Computed values

Al₆Cu (space group I4/mmm), Ag replacing Cu (Ag(Cu)), 1 of 5 replaced
functional: r2SCAN meta-GGA
DOS near E_F (about ±0.4 eV): 0.322 states/eV per atom

RhTi₂ (space group Cmcm), neutral vacant Ti site (Va(Ti)) (next to 6 Rh and 8 Ti), 36-atom supercell
functional: GGA-PBEsol
DOS near E_F (about ±0.4 eV): 0.911 states/eV per atom

Ag₂Au (space group Fddd)
functional: HSE06 hybrid DFT
DOS near E_F (about ±0.4 eV): 0.244 states/eV per atom

YB₄ (space group P4/mbm), Cd replacing Y (Cd(Y)), 1 of 8 replaced
functional: HSEsol
DOS near E_F (about ±0.4 eV): 0.103 states/eV per atom

Ba2Ga3Si (space group P-6m2)
functional: DFT-LDA
DOS near E_F (about ±0.4 eV): 0.570 states/eV per atom

IrMg₄Ca (space group Pmma), Fe replacing Ir (Fe(Ir)), 1 of 4 replaced
functional: r2SCAN meta-GGA
DOS near E_F (about ±0.4 eV): 0.508 states/eV per atom
spin polarization P close to the Fermi level: -3.64 %
total spin moment m_s of the cell: 2.509 μ_B
largest single-site spin moment (m_max): 2.775 μ_B

PtLa₄SeS₂ (space group P2/m)
functional: GGA-PBEsol
DOS near E_F (about ±0.4 eV): 0.637 states/eV per atom

PtFe₄ (space group I4/m), Co replacing Pt (Co(Pt)), 1 of 5 replaced
functional: HSE06 hybrid DFT
DOS near E_F (about ±0.4 eV): 0.311 states/eV per atom
spin polarization P close to the Fermi level: -27.73 %
total spin moment m_s of the cell: 63.06 μ_B
largest single-site spin moment (m_max): 3.160 μ_B